DFT results

- MoPdSi (F-43m): PET-OMat-S (machine-learned potential) energy of formation 0.3 eV/atom